Computed values

crystal & space group & case & functional & remark & ΔE_rxn per atom removed (overall reaction) [eV] \\
\hline
bulk solid CuCl & F-43m & etch reaction CuCl(s) + CH3CN(g) → CuCl(CH3CN)(g) & RPBE//r2SCAN+rVV10 & only r2SCAN+rVV10 has a lab check's verdict & -0.38 \\
GaF₃(01-12) surface at a six-coordinate site & - & reaction Ga* + 3 F* + Ga(NMe2)3(g) → Ga vacancy + GaF2(NMe2)(g) + GaF(NMe2)2(g) at a top Ga atom (originally bonded to 6 F), 2.01 nm² cell & HSE06-D3(BJ)//r2SCAN+rVV10 & r2SCAN+rVV10 missed its lab check on which materials etch & 3.62 \\
NiF2(110) & - & reaction Ni* + 2 F* + H2(g) → Ni vacancy + NiHF(g) + HF(g) at a top Ni atom (originally bonded to 5 F), 1.20 nm² cell & r2SCAN+rVV10 & this method missed its lab check on which materials etch; a structure isn't fully relaxed & 6.64 \\
fluorinated (-111) facet of m-HfO₂ carrying 18.3 F per square nanometre & - & reaction Hf* + 4 F* + 2 SiH4(g) → Hf vacancy + HfH2F2(g) + 2 SiH3F(g) at a top Hf atom (originally bonded to 6 F; already out on the surface, 6.3 Å from its lattice site), in a rebuilt form of the surface, 1.31 nm² cell & ωB97M-V//r2SCAN+rVV10 & r2SCAN+rVV10 missed its lab check on which materials etch; the surface has many rebuilt forms, and lower ones may exist; the surface is metastable, as it has a lower form & 4.58 \\
CoCl₂(10-14) with a single CoCl₂ unit added & - & reaction Co* + 2 Cl* + 2 HBr(g) → CoBr2(g) + 2 HCl(g) at the added Co atom (originally bonded to 4 Cl), 1.49 nm² cell & RPBE//r2SCAN+rVV10 & r2SCAN+rVV10 missed its lab check on which materials etch; its electronic state is in doubt & 0.05 \\
bulk solid LaF₃ & P-3c1 & etch reaction LaF3(s) + 2 PEt3(g) → LaF3(PEt3)2(g) & RPBE//r2SCAN+rVV10 & only r2SCAN+rVV10 has a lab check's verdict & 1.55 \\
β-ZrF₄(100) + 1 ZrF₄ unit & - & reaction Zr* + 4 F* + HBr(g) → ZrF3Br(g) + HF(g) at the added Zr atom (originally bonded to 6 F), 1.54 nm² cell & ωB97M-V//r2SCAN+rVV10 & r2SCAN+rVV10 missed its lab check on which materials etch & 2.25 \\
adatom-bearing Ni(111) & - & reaction Ni* + 3 CO(g) → Ni(CO)3(g) at the added Ni atom (originally bonded to 3 Ni), 1.30 nm² cell & RPBE//r2SCAN+rVV10 & not checked against measurements & -2.59 \\
bulk MgF2 & P42/mnm & etch reaction MgF2(s) + 2 CH3COOH(g) → Mg(CH3COO)2(g) + 2 HF(g) & rev-vdW-DF2//r2SCAN+rVV10 & only r2SCAN+rVV10 has a lab check's verdict & 3.05 \\
LaCl₃(10-10) surface & - & reaction La* + 3 Cl* + Hacnac(g) → La vacancy + LaCl2(acnac)(g) + HCl(g) (acnac = 4-iminopent-2-en-2-olate) at a top La atom (originally bonded to 8 Cl), 1.96 nm² cell & HSE06-D3(BJ)//r2SCAN+rVV10 & r2SCAN+rVV10 missed its lab check on which materials etch & 4.84 \\
amorphous HfOF₂ model & - & reaction Hf* + 4 F* + 3 Hacac(g) → Hf vacancy + HfF(acac)3(g) + 3 HF(g) at a top Hf atom (originally bonded to 6 F), 1.39 nm² cell & ωB97M-V//r2SCAN+rVV10 & r2SCAN+rVV10 missed its lab check on which materials etch; one site of one small amorphous model & 2.50 \\
ZnF₂(101) surface & - & reaction Zn* + 2 F* + Sn(acac)2(g) → Zn vacancy + ZnF(acac)(g) + SnF(acac)(g) at a top Zn atom (originally bonded to 5 F), 1.32 nm² cell & rev-vdW-DF2//r2SCAN+rVV10 & r2SCAN+rVV10 missed its lab check on which materials etch & 2.35 \\
MnCl₂(10-14) surface & - & reaction Mn* + 2 Cl* + SMe2(g) → Mn vacancy + MnCl2(SMe2)(g) at a top Mn atom (originally bonded to 5 Cl), 1.58 nm² cell & r2SCAN+rVV10 & not checked against measurements & 1.85 \\
HfF₄(-111) surface & - & reaction Hf* + 4 F* + 4 H2(g) → Hf vacancy + HfH4(g) + 4 HF(g) at a top Hf atom (originally bonded to 6 F), 1.78 nm² cell & ωB97M-V//r2SCAN+rVV10 & r2SCAN+rVV10 missed its lab check on which materials etch & 11.96 \\
bulk solid Cu₂O & Pn-3m & etch reaction 1/2 Cu2O(s) + HCl(g) + CO(g) → CuCl(CO)(g) + 0.5 H2O(g) & rev-vdW-DF2//r2SCAN+rVV10 & only r2SCAN+rVV10 has a lab check's verdict & -0.56 \\
fluorinated α-Al2O3(0001), with 10.2 F per nm² & - & reaction Al* + 3 F* + 2 PEt3(g) → Al vacancy + AlF3(PEt3)2(g) at a top Al atom (originally bonded to 3 F and 3 O), in a rebuilt form of the surface, 1.37 nm² cell & r2SCAN+rVV10 & not checked against measurements; the surface has many rebuilt forms, and lower ones may exist & 2.33 \\
fluorinated rutile SnO₂(110) slab with 9.3 surface F per nm² & - & reaction Sn* + 4 F* + 4 H2(g) → Sn vacancy + SnH4(g) + 4 HF(g) at a top Sn atom (originally bonded to 5 O and 1 F), 1.29 nm² cell & r2SCAN+rVV10 & this method missed its lab check on which materials etch; sensitive to the slab's thickness; the last uptake includes an O atom's return to its site & 7.51 \\
InF₃(01-12) surface & - & reaction In* + 3 F* + DME(g) → In vacancy + InF3(DME)(g) (DME = 1,2-dimethoxyethane) at a top In atom (originally bonded to 6 F), 1.17 nm² cell & HSE06-D3(BJ)//r2SCAN+rVV10 & not checked against measurements & 3.31 \\
SrF2(111) & - & reaction Sr* + 2 F* + SiBr4(g) → Sr vacancy + SrFBr(g) + SiFBr3(g) at a top Sr atom (originally bonded to 7 F), 1.29 nm² cell & ωB97M-V//r2SCAN+rVV10 & r2SCAN+rVV10 missed its lab check on which materials etch & 5.84 \\
bulk solid YF₃ & Pnma & etch reaction YF3(s) + 2 CO(g) → YF3(CO)2(g) & ωB97M-V//r2SCAN+rVV10 & only r2SCAN+rVV10 has a lab check's verdict & 3.89 \\
CaF₂(111) surface & - & reaction Ca* + 2 F* + 2 HBr(g) → Ca vacancy + CaBr2(g) + 2 HF(g) at a top Ca atom (originally bonded to 7 F), 1.52 nm² cell & rev-vdW-DF2//r2SCAN+rVV10 & r2SCAN+rVV10 missed its lab check on which materials etch & 5.50 \\
β-PbF₂(111) slab & - & reaction Pb* + 2 F* + 2 pyridine(g) → Pb vacancy + PbF2(py)2(g) (py = pyridine) at a top Pb atom (originally bonded to 7 F), 1.35 nm² cell & rev-vdW-DF2//r2SCAN+rVV10 & not checked against measurements; the vacancy's form may be peculiar to r2SCAN+rVV10 & 1.89 \\
α-AlF3(01-12) with one added AlF3 unit & - & reaction Al* + 3 F* + 2 Htfac(g) → AlF(tfac)2(g) + 2 HF(g) (tfac = trifluoroacetylacetonate) at the added Al atom (originally bonded to 5 F), 1.92 nm² cell & RPBE//r2SCAN+rVV10 & r2SCAN+rVV10 missed its lab check on which materials etch & 1.36 \\
bulk solid CrF₃ & R-3c & etch reaction CrF3(s) + CH4(g) → CrF2(CH3)(g) + HF(g) & r2SCAN+rVV10 & - & 5.20 \\